Computed values

Mg4SSe2Te in R3m by DFT-HSE06 (remark: doubtful: it includes the strain energy of another functional's geometry) => formation energy -1.32 eV per atom
rhombohedral Ca4Ag3Ge in R-3m by mBEEF => density of states within about 0.2 eV of the Fermi level 0.424 states/eV per atom
BeZnHg4S2Se4 in Cm by DFT-HSE06 => formation energy -0.49 eV per atom
rhombohedral Ru3Ni2Si5 in R-3m by DFT-r2SCAN => volume 12.0 Å³ per atom
Hf2CSe in P63/mmc by HSE03 => density of states within about 0.2 eV of the Fermi level 0.145 states/eV per atom
Ru7Sn3 in C2/m by DFT-HSE06 => volume 15.2 Å³ per atom
monoclinic Ag4C4N4Te3S in Pm by DFT-r2SCAN (remark: doubtful) => extinction coefficient at 589 nm 0.065
InGa3Al4N2As6 in Cm by SevenNet-0 (machine-learned potential) => shear modulus (Hill average) 22.85 GPa, Young's modulus (Hill average) 60.52 GPa, Poisson's ratio (Hill average) 0.324, longitudinal speed of sound in a polycrystal 4.541 km/s, transverse speed of sound in a polycrystal 2.316 km/s, elastic Debye temperature 275.1 K
rhombohedral CsHgN3O6 in R3 by DFT-HSE06 => calculated smallest direct gap 3.545 eV
orthorhombic Mg5TeSe4 in Immm by GW (G₀W₀@r²SCAN) => calculated smallest direct gap 2.092 eV
Cu5Ir in P4/mmm by WC => density of states within about 0.2 eV of the Fermi level 0.648 states/eV per atom
orthorhombic AuIn2 in Pnma, (010)-plane biaxial strain: -2% by DFT-PBEsol => density of states within about 0.4 eV of the Fermi level 0.389 states/eV per atom, mean in-plane stress, positive in tension -1.480 GPa
tetragonal USiS in P4/nmm by LDA (VWN) => density of states within about 0.2 eV of the Fermi level 1.681 states/eV per atom, spin polarisation near the Fermi level 52.51 %, largest spin moment on one atom 1.307 μB
tetragonal Sn5S2SeTe2 in I4mm, in the unit cell of Ge5S2SeTe2 by DFT-PBEsol => calculated band gap 0.00 eV
trigonal CsKSF6 in P312, in the unit cell of CsKSeF6 by DD-RSH-CAM => calculated band gap 8.42 eV
Tl4C2Te5Se in C2 by HLE16 => mean electron effective mass 1.85 electron masses
orthorhombic Cs2PdSe2 in Immm by CAM-B3LYP => calculated smallest direct gap 5.439 eV
hexagonal Hf4ZnGaN2 in P-6m2 by PET-OMAD-S (machine-learned potential) => formation energy -1.14 eV per atom
CoFePtNi in P4mm by rSCAN (remark: doubtful: it includes the strain energy of another functional's geometry) => formation energy -0.09 eV per atom
monoclinic TiSn3S6Se2 in C2, (100)-plane biaxial strain: +0.8% by DFT-r2SCAN => volume 24.0 Å³ per atom
cubic CO2 in Pa-3 by r²SCAN+D3(BJ) => calculated band gap 7.57 eV
cubic Ba2IrO6 in Fm-3m, (110)-plane biaxial strain: +4.5% by DFT-PBEsol => density of states within about 0.2 eV of the Fermi level 0.616 states/eV per atom, energy relative to the unstrained cell 17.16 meV/atom, mean in-plane stress, positive in tension 3.938 GPa
monoclinic Sr12Si3GeO4 in Pm by GLLB-SC => calculated band gap 1.27 eV
Hf4WMn5 in P4/mmm by DFT-PBEsol => density 13.24 g/cm³, mean distance to the nearest neighbour 2.652 Å, lattice constant a 3.074 Å, lattice constant c 15.56 Å, mean distance from the Hf site to its 8 nearest neighbours 2.695 Å